DFT results

We ran r2SCAN with HSE06 band edges on the Mg–AlGaSb2(001) interface (remark: this method failed a lab check: a barrier's change between two contacts on one III–V crystal; this method failed a lab check: a barrier's change between two nitrides or other such compounds on Si or Ge) and found that its electron barrier is 0.30 eV and its hole barrier is 0.55 eV. Experimentally, Cu on SnO2 has a Schottky barrier for electrons of 0.47 eV (298 K, photoresponse). When the rutile-structured SnO2(110)–Cu(001) interface is calculated with r2SCAN+rVV10 with HSE06 band edges, the electron barrier is -0.11 eV. We ran r2SCAN+rVV10 on a tetragonal Ba2SnO4(001)/SiO2(100) [P41212] junction and found that its shortest distance across is 1.59 Å. When the AlGaP (93.75% Al)/GaAsP (81.25% P) heterojunction, coherently strained to (001)-oriented GaAs0.0625P0.9375 is calculated with HSE06 with spin–orbit coupling, the electron barrier from the first layer into the second is 0.560 eV, the hole barrier from the first layer into the second is -0.715 eV, the computed first layer's gap is 2.227 eV and the computed second layer's gap is 2.071 eV. We ran r2SCAN+rVV10 with HSE06 band edges on a monoclinic As2Se3(010)/defect chalcopyrite ZnIn2Te4(100) heterostructure and found that its valence offset (film less substrate) is 0.18 eV and its conduction offset (film less substrate) is 0.70 eV. When an orthorhombic V3B4(112)/rhombohedral Cs2O(0001) junction is calculated with r2SCAN+rVV10 (remark: this method failed a lab check: work of separation), the work of separation is 0.63 J/m². When P4mm BaTiO3(100) on Pmna PdP2O6(210) is calculated with r2SCAN+rVV10, the work of separation is 0.76 J/m², the shortest distance across is 2.74 Å and the interface dipole is -3.68 eV. We ran r2SCAN+rVV10 on a cubic LaRh2(110)/orthorhombic CoGe2(201) junction and found that its work of separation is 3.35 J/m², its shortest distance across is 2.40 Å and its contact potential is -0.92 eV.